{"formula": "β1-Cu3Al", "xc": "r²SCAN", "remark": "without LO-TO splitting", "highest-frequency Γ mode without LO–TO splitting [1/cm]": 301}
{"formula": "CuCrSbO6", "sg": "P42nm", "xc": "r2SCAN+U", "remark": "without LO-TO splitting", "highest-frequency Γ mode without LO–TO splitting [1/cm]": 773}